DFT results

monoclinic ordered Pb₂SnSTe₀.₅Se₁.₅ (C2, monoclinic) was studied in AM05 (remark: doubtful: the cell and its end members may not have kept one structure), where its mixing energy relative to Pb₂SnSSe₂ and Pb₂SnSTe₂ in the Imm2 structure equals 8.092 meV atom⁻¹.
monoclinic Pb₂SnSTeSe (C2, monoclinic) was studied in RPA@r2SCAN (remark: doubtful: the cell and its end members may not have kept one structure), where its mixing energy relative to Pb₂SnSSe₂ and Pb₂SnSTe₂ in the Imm2 structure equals 15.74 meV atom⁻¹.
Within AM05, monoclinic ordered Pb₂SnSTe₁.₅Se₀.₅ (C2, monoclinic) (remark: doubtful: the cell and its end members may not have kept one structure) is found to have a mixing energy relative to Pb₂SnSSe₂ and Pb₂SnSTe₂ in the Imm2 structure of 7.735 meV atom⁻¹.